bcc Mo Σ3 (112)[1-10] coherent twin boundary with S at the boundary, replacing Mo, 1.37 solute atoms per nm² | LAK + Landauer transport (remark: the same calculation in r2SCAN missed its lab check on pure metals' clean boundaries; may not be converged) | added area-specific resistance vs. the undoped boundary 0.138 fΩ m² | Sharvin-corrected specific resistance 0.815 fΩ m² | mean electron reflection probability 48.4 % | Landauer conductance per unit cross-sectional area 0.5945 ×10¹⁵ S/m²
Cu-decorated (11-24)[1-100] symmetric tilt grain boundary in hcp Ru, replacing Ru, 1.55 solute atoms per nm² | r2SCAN + Landauer transport (remark: this method missed its lab check on pure metals' clean boundaries; may not be converged) | added area-specific resistance vs. the undoped boundary -0.056 fΩ m² | Sharvin-corrected specific resistance 0.687 fΩ m² | mean electron reflection probability 54.8 % | Landauer conductance per unit cross-sectional area 0.7977 ×10¹⁵ S/m²